| compound | symmetry | system | functional | calculated E_gap [eV] | lab value |
|---|---|---|---|---|---|
| zinc-blende GaAs | F-43m | -2.4% uniaxial strain along [110] | DFT (LDA) | 0.43 | unstrained GaAs (sphalerite, F-43m): band gap 1.42 eV (298 K) |